Computed values

compound; space group; theory; computed bandgap [eV]; experiment
divanadium pentoxide; C2/m; DD-RSH-CAM; 5.00; V2O5 (Pmmn): band gap = 2.23 eV
K2Zn(SeO4)2·6H2O; P21/c; DFT-HSE06; 6.09; -